Computed values

According to WC, Mo4S7Se (Cm) (remark: doubtful) has an average electron effective mass of 0.56 m_0.

According to DFT-LDA, Sc2AlN3 (Immm) (+1.5% isotropic strain within the (001) plane) (remark: doubtful) has an average electron effective mass of 0.29 m_0.

According to r2SCAN meta-GGA, GaAl2PAs2 (I-4m2) (external pressure of 2 GPa) has an average electron effective mass of 0.34 m_0.

At the DFT-LDA level, Ga5AlN6 (Cm) shows an average electron effective mass of 0.20 m_0.

According to PBE+D3, SrCaO2 (P-6m2) (+2% uniaxial strain along [1-100], other dimensions held) (remark: doubtful) has an average electron effective mass of 0.74 m_0.

According to r2SCAN meta-GGA, LiBiTiSnO6 (R3) (remark: doubtful) has an average electron effective mass of 4.37 m_0.

According to DFT (PBEsol), Cs2Ni3P2I2 (Fmm2) (-1% isotropic strain within the (100) plane) has an average electron effective mass of 0.75 m_0.

According to RPBE, Sr2TiSnO6 (P4mm) has an average electron effective mass of 2.86 m_0.

At the DFT (PBE) level, BaCaTi2O6 (P4/mmm) (under +5.4% shear between [110] and [001]) shows an average electron effective mass of 0.61 m_0.

According to r2SCAN meta-GGA, Mg3Zn5O8 (Pm) (+1% uniaxial deformation along [001]) has an average electron effective mass of 0.28 m_0.

According to DFT (PBEsol), Ga2PAs (Cmm2) (-3% uniaxial deformation along [100]) has an average electron effective mass of 0.17 m_0.

At the PBE+D3(BJ) level, FeOCl-type zirconium nitride bromide (+0.8% isotropic strain within the (001) plane) (remark: doubtful) shows an average electron effective mass of 0.45 m_0.

Experimentally, SiO2 (amorphous) has an electron mass of 0.5 m_e (film, tunnelling effective mass, thermally grown thin oxide, Fowler-Nordheim tunnelling). At the r2SCAN meta-GGA level, silicon(IV) oxide (Ima2) (+2% isotropic strain within the (001) plane) shows an average electron effective mass of 0.60 m_0.

Measurements on unstrained TiO2 (anatase, I41/amd) find an electron mass of 1 m_e (single crystal). According to DFT (PBEsol), TiO2 (Fd-3m) (-1.2% biaxial strain in the (001) plane) has an average electron effective mass of 0.92 m_0.

At the DFT (PBEsol) level, titanium orthosilicate (Cmmm) shows an average electron effective mass of 0.82 m_0.

According to DFT (PBE), YScGaN3 (P3m1) (-1.5% isotropic strain within the (0001) plane) has an average electron effective mass of 0.36 m_0.

At the DFT (PBEsol) level, Si2GeO6 (C2) (+1.2% isotropic strain within the (001) plane) shows an average electron effective mass of 0.53 m_0.

At the DFT (PBEsol) level, Zn2SSe (Cm) ((100) in-plane biaxial strain of +1%, no out-of-plane cell relaxation) shows an average electron effective mass of 0.12 m_0.

At the DFT-LDA level, Na2VNbO6 (Fm-3m) (remark: doubtful) shows an average electron effective mass of 0.36 m_0.

At the DFT-LDA level, InGa3S4 (P3m1) shows an average electron effective mass of 0.16 m_0.

At the DFT (PBE) level, ScGe2TaO6 (Fm-3m) (external pressure of 3 GPa) shows an average electron effective mass of 0.29 m_0.

At the PBE+D3(BJ) level, CuBiCl4 (C2/m) shows an average electron effective mass of 0.70 m_0.

According to BLYP, NaLiAs2F12 (R-3m) has an average electron effective mass of 1.01 m_0.

At the DFT-LDA level, NaZnHCl2 (Pmmm) (at 5 GPa) shows an average electron effective mass of 0.69 m_0.